amorphous multicomponent oxide with In, Ga and Zn cations in a mole ratio of 1:2:1, Ga atom (bonded to 4 O; 3.58 Å from the defect) at an O vacancy holding two H (charge 0; as two H on metals; the missing O was bonded to 1 Ga and 3 Zn; nearest metals Zn at 1.7 Å, Zn at 1.9 Å, Zn at 1.9 Å, Ga at 2.4 Å and In at 3.5 Å) by HSE06 on r2SCAN geometries (remark: such values missed their lab check; a learned potential made the glass; includes a lasting rearrangement of the glass) => ⁷¹Ga quadrupole coupling constant (C_Q) 16.0 MHz
electron-impact ion-pair formation from gas-phase TaOI₂ giving TaOI⁺ and I⁻ by r2SCAN-D4//ωB97X-D3(BJ) (remark: not checked against measurements) => thermodynamic threshold (T = 0 K) 8.49 eV
OH⁻ loss from CrO₂(OH)₂⁻ to form CrO₂(OH) in the gas phase by ωB97M-V//ωB97X-D3(BJ) (remark: not checked against measurements; unsure, as CCSD(T) disagrees; the double hybrid and the other functionals disagree) => E_diss at 0 K 4.47 eV
BaSi₂ (space group P6/mmm, hexagonal), r2SCAN-optimized geometry by PBEsol + Boltzmann transport with a constant relaxation time (remark: the same calculation in r2SCAN missed its lab check on Hall coefficients for a constant mean free path; the lattice has imaginary phonons at 295 K in one or more functionals; so anisotropic that a polycrystal's value can lie far from the mean) => ordinary Hall coefficient R0 at 295 K in a weak field parallel to a (negative for electron-like carriers) -1.09 ×10⁻¹⁰ m³/C, low-field ordinary Hall coeff. (295 K, B ∥ c, n-type negative) -0.692 ×10⁻¹⁰ m³/C, orientation-averaged normal Hall coefficient at 295 K (low field, negative for n-type conduction) -0.958 ×10⁻¹⁰ m³/C